## Mg4GeSiO8 in P3m1
DFT-PBE results
total (electronic + ionic) dielectric constant: 8.6

## GeSi₃O₈ in Immm, shear strain of +4.5% between the [010] and [100] directions
PET-OMat-S (machine-learned potential) results
lowest Γ-point phonon frequency excluding acoustic modes (imaginary reported as negative): 181.9 1/cm